Computed values

With DFT-r2SCAN, we obtain for tetragonal Sr2Ba2As2O (space group I4/mmm) a computed band gap of 0.94 eV.

Calculations on the (001) face of triclinic ordered InTe0.5S2.5 (space group P1) with DFT-r2SCAN yield a surface energy of 0.13 J/m2.

With DFT-r2SCAN, we obtain for the (10-11) surface of NaSr3NbO6 (space group R-3c) (remark: may be polar) a surface energy of 1.14 J/m2.

With DFT-r2SCAN, we obtain for the (331) face of zinc blende beryllium polonide (remark: may be polar) a surface energy of 0.53 J/m2.

Calculations on the (001) face of tetragonal Co4FeMn3 (space group P4/mmm) with DFT-r2SCAN yield a surface energy of 2.40 J/m2.

Calculations on Mg23HgZn8Te32 (space group P-42m) with HSEsol yield a formation energy of -0.87 eV/atom.

Calculations on rhombohedral CdHgTeSe (space group R3m) (start: HSE06) with G0W0@HSE06 yield a least direct gap by G0W0 from HSE06 of 0.71 eV and an excess of the least direct gap over the band gap by G0W0 from HSE06 of 0.00 eV.

Calculations on trigonal GaSiO3 (space group P-31m) with DFT-r2SCAN yield an energy of the cheapest swap of two unlike atoms of 2.28 eV.